Computed values

DFT-PBEsol gives Ba2SrLu2O5Te [I4/mmm, no. 139] a formation energy per atom of -3.0 eV/atom.

optPBE-vdW predicts that YScCuS2Te2O14 [P1, no. 1] (remark: doubtful: it includes the strain energy of another functional's geometry) has a formation energy per atom of -1.9 eV/atom.

DFT-PBEsol gives CdHg4SeTe4 [Imm2, no. 44] a formation energy per atom of -0.2 eV/atom.

DFT-PBEsol predicts that Rb2SrCr2O8 [R-3m, no. 166] has a formation energy per atom of -2.2 eV/atom.

PET-OMAD-S (machine-learned potential) predicts that WSiGe [P3212, no. 153] has a formation energy per atom of -0.2 eV/atom.

rVV10 predicts that a 2D sheet of Cr2Se2ClI [Pmm2, no. 25] (1 monolayer) has a formation energy per atom of -0.6 eV/atom.

DFT-r2SCAN predicts that ordered MgSe0.8Te0.2 [I4/m, no. 87] has a formation energy per atom of -1.3 eV/atom.

BLYP gives Bi4Ta2O11 [P-1, no. 2] (remark: doubtful: it includes the strain energy of another functional's geometry) a formation energy per atom of -2.0 eV/atom.

MS1 gives BiSb3Se6 [P21/m, no. 11] (remark: doubtful: it includes the strain energy of another functional's geometry) a formation energy per atom of -0.2 eV/atom.

DFT-r2SCAN predicts that Cs2TlCl5 [I4mm, no. 107] has a formation energy per atom of -1.6 eV/atom.

DFT-r2SCAN gives MgGa2GeO6 [C2/c, no. 15] a formation energy per atom of -2.1 eV/atom.

OFR2 predicts that La4Al3O10 [I4/mmm] (remark: doubtful: it includes the strain energy of another functional's geometry) has a formation energy per atom of -3.4 eV/atom.

PET-OMat-S (machine-learned potential) predicts that Nb4Mn6SiGe [P-3m1] has a formation energy per atom of -0.4 eV/atom.

MACE-MPA-0 (machine-learned potential) predicts that MgScZn3 [Cmcm, no. 63] has a formation energy per atom of -0.3 eV/atom.

r²SCAN+rVV10 predicts that CoO8Cl2 [R-3, no. 148] has a formation energy per atom of -0.2 eV/atom.

DFT (LDA) gives Ti3V2N4 [C2/m] (remark: doubtful: it includes the strain energy of another functional's geometry) a formation energy per atom of -1.9 eV/atom.

PBEsol+D3(BJ) gives MgLa2SiO6 [I4/m, no. 87] (remark: doubtful: it includes the strain energy of another functional's geometry) a formation energy per atom of -3.4 eV/atom.

DFT (LDA) predicts that HfMoGe [Pnma, no. 62] (remark: doubtful: it includes the strain energy of another functional's geometry) has a formation energy per atom of -0.6 eV/atom.

OFR2 gives TaIr2 [I41/amd, no. 141] (remark: doubtful: it includes the strain energy of another functional's geometry) a formation energy per atom of -0.7 eV/atom.

PET-OMAD-S (machine-learned potential) gives LaPd2Ga2 [P4/nmm, no. 129] (remark: doubtful: it relaxed to a cell whose proportions differ from the given one's by over 8%) a formation energy per atom of -0.8 eV/atom.

TM predicts that Sr8MgIn2 [Immm, no. 71] (remark: doubtful: it includes the strain energy of another functional's geometry) has a formation energy per atom of -0.1 eV/atom.

r²SCAN+D3(BJ) gives La5Ga2 [C2/c] a formation energy per atom of -0.4 eV/atom.

DFT-HSE06 gives Li2TlAsSeS3 [Cm, no. 8] a formation energy per atom of -0.7 eV/atom.

DFT-HSE06 gives Na3LiPtO4 [Cm] a formation energy per atom of -1.1 eV/atom.